Calculations on SnSi2 [#8] (at the lattice parameters of GeSi2) with GGA-PBEsol yield a K0 of 102 GPa.

Calculations on delafossite AlAgO2 [#166] with GGA-PBE yield a static dielectric constant of 11.

With r²SCAN, we obtain for AlBN2 [#156] (remark: doubtful: it includes the strain energy of another functional's geometry) a ΔEf of -0.6 eV atom⁻¹.

Calculations on VSn3S8 [P2/m] (-1.6% uniaxial strain along [010]) with r²SCAN yield a density of electronic states g(E) within roughly 0.4 eV on either side of the Fermi level of 0.257 states/eV per atom, a spin polarization near the Fermi level of 65.64 % and a max. atomic spin moment ms of 1.129 μB.

Calculations on Fe2PBr [#166] (P = 3 GPa) with GGA-PBE yield an average Fermi velocity of 1.372 10⁵ m/s and a max. atomic spin moment ms of 1.125 μB.

With PBE+U, we obtain for ReV4Ta3O20 [#6] a calculated band gap on the k-point mesh, which may exceed the true gap (0 if below 0.1 eV) of 0.00 eV.

With r²SCAN, we obtain for zinc-blende TaC a density of electronic states g(E) within roughly 0.2 eV on either side of the Fermi level of 0.319 states/eV per atom and an average Fermi velocity of 7.611 10⁵ m/s.

Calculations on NiPdPtFe [#47] ([001] axis strained uniaxially by -1%) with GGA-PBE yield a longest Pd–neighbour distance in the first coordination sphere of 2.718 Å and an average transverse strain of 0.368 %.

With GGA-PBE, we obtain for ordered Ge0.2Si0.8C [#160] a volumetric mass density of 3.756 g/cm3, a mean distance to the closest neighbouring atom of 1.904 Å, a unit-cell parameter a of 3.126 Å, a c of 38.41 Å and a mean Ge-site bond distance (CN = 4) of 1.956 Å.

Calculations on WO3 [#113] with r²SCAN yield a ΔEf of -2.3 eV atom⁻¹. Measurements on WO3 (yellow, P21/c) find a formation enthalpy of -840 kJ/mol (298 K).

Calculations on MoCrN2 [#194] ((0001) in-plane biaxial strain of +3.6%) with GGA-PBE yield a mean atomic volume of 10 Å3/atom.

With optB88-vdW, we obtain for ordered SnS1.5Se0.5 [#156] ((0001) in-plane biaxial strain of +0.5%) (remark: doubtful) a hole effective mass (harmonic mean over directions) of 0.812 mₑ.

With rVV10, we obtain for BN [#194] a ΔEf of -1.3 eV atom⁻¹. Experimentally, BN (P63/mmc) has a formation enthalpy of -60.2 kcal/mol, or -1.31 eV/atom (hexagonal, 298 K, fluorine combustion calorimetry).

Calculations on ZnCd5S5Se [#157] with GGA-PBEsol yield an electron band mass of 0.11 mₑ.

Calculations on B1 SrSe with GGA-PBEsol yield a calculated band-gap energy of 2.2 eV. Experiment gives it a band gap of 3.81 eV (NaCl structure, 2 K, indirect, X-Gamma).

With LDA, we obtain for Nb2SrBaO6 [#225] a Debye temperature from elastic constants of 544.8 K.